Calculated properties

Within rev-vdW-DF2, solid Zn(C10H20N3S2)2 (C10H20N3S2 has SMILES CCN(CC)C(=S)N=C([S-])N(CC)CC) (molecular crystal, space group P21/c, Z = 4 in the primitive cell) (remark: this method missed its lab check on differences between like compounds; this functional's sublimation energies depend on the pseudopotentials) is found to have an electronic sublimation energy (no vibrational corrections) of 203.8 kJ/mol, a heat of sublimation at 298 K (approximated as static energy − 2RT) of 198.9 kJ/mol, a crystal dissociation energy into unrelaxed monomers of 221.6 kJ/mol and a monomer relaxation energy E(optimized) − E(crystal geometry) of -17.8 kJ/mol. solid Ru(C7H7O)(C5H5) (C7H7O has SMILES CC([O-])=C1C=CC=C1) (molecular crystal, space group P21/c, Z = 4 in the primitive cell) was studied in r²SCAN-D4//rev-vdW-DF2 (remark: the same calculation in rev-vdW-DF2 missed its lab check on differences between like compounds), where its electronic sublimation energy (no vibrational corrections) equals 104.1 kJ/mol, its heat of sublimation at 298 K (approximated as static energy − 2RT) equals 99.2 kJ/mol and its D4 London dispersion contribution to the sublimation energy (no vibrations) equals 56.5 kJ/mol.